DFT results

orthorhombic Sr2ZrRuO6 (space group Pmm2, #25) was studied in PBEsol (remark: doubtful: it includes the strain energy of another functional's geometry), where its ΔH_f equals -2.68 eV/atom. Within MACE-MPA-0 (machine-learned potential), tetragonal WCrN (space group P4/nmm, #129) is found to have a ΔH_f of -0.22 eV/atom. orthorhombic Au3In5Sn3Sb (space group Amm2, #38) was studied in PET-OMat-S (machine-learned potential), where its ΔH_f equals -0.11 eV/atom. Within PBE+D3, KBe2BO3F2 (space group R32) (started as R32) is found to have a ΔH_f of -2.89 eV/atom.